Task: estimate the GFN1-xTB (tight binding) result for SiSn in P-3m1 (remark: without LO-TO splitting).
Answer: ω_max(Γ) 492 cm^-1

Q: What does r²SCAN give for Li2UTe3 in C2/m (remark: doubtful: it includes the strain energy of another functional's geometry)?
A: The formation energy from the elements is -1.06 eV/atom.

Task: estimate the GGA-PBEsol result for CuFeBi in P4/nmm.
Answer: cell parameter a 3.926 Å, lattice parameter c 6.536 Å, mass density 10.82 g/cm3, mean nearest-neighbour distance 2.620 Å, shortest Cu–neighbor distance in the first coordination shell 2.524 Å and longest Cu–neighbour distance in the first coordination sphere 2.913 Å

Task: estimate the N12-SX result for Ca3SnF2 in Cmcm (at 2 GPa).
Answer: calculated energy band gap 1.41 eV